formula; symmetry; case; method; WF [eV]
Zr6Ni7Sn6; C222; (031) surface; r2SCAN; 4.16
NdAcON (210); P4/mmm; -; r2SCAN; 2.48